DFT results

Q: What does MACE-MPA-0 (machine-learned potential) give for ordered Sc0.6In0.2Ga0.2N [Imm2] ((001) plane strained biaxially by -3%)?
A: The elastic strain energy is 28.75 meV per atom and the ⟨σ∥⟩ (tension positive) is -14.01 GPa.